First-principles data

SrCaFeBiO6 in #216, fixed BaCaFeBiO6 cell by GGA-PBE (remark: doubtful) => N(E) within ~0.2 eV of EF 0.217 states/eV per atom, DOS spin polarization near EF -78.47 %
FeCo2Pt in #47 by GGA-PBEsol => N(E) within ~0.2 eV of EF 1.005 states/eV per atom, ⟨vF⟩ 2.931 10⁵ m/s, DOS spin polarization near EF -51.89 %, max. atomic spin moment ms 2.624 μB
Sc2PBr2Cl in #47 by PW91 => N(E) within ~0.2 eV of EF 0.338 states/eV per atom
zinc germanium nitride (ZnGeN2) in #187 by r2SCAN+rVV10 => N(E) within ~0.2 eV of EF 0.327 states/eV per atom
LiCaCuAl in #216, fixed LiCaAgAl cell by WC => N(E) within ~0.2 eV of EF 0.620 states/eV per atom, ⟨vF⟩ 4.223 10⁵ m/s
KYMo2O6 in #123 by r²SCAN => N(E) within ~0.2 eV of EF 0.353 states/eV per atom
MoGeSi in #63, -1% (010) biaxial strain by GGA-PBE => N(E) within ~0.2 eV of EF 0.148 states/eV per atom, strain energy Es 4.005 meV per atom, average in-plane stress (σxx + σyy)/2 (tensile > 0) -4.324 GPa
AuIn4 in I4/mmm by PW91 => N(E) within ~0.2 eV of EF 0.412 states/eV per atom